DFT results

ZrO₂:Zn,W (6.25 and 6.25 cat%, respectively) in the monoclinic P21/c phase, zero stress, one Zr₂₈Zn₂W₂O₆₄ special quasirandom structure (SQS) | r²SCAN+rVV10 | ECN of O 3.3 | average first-shell bond length of O 2.118 Å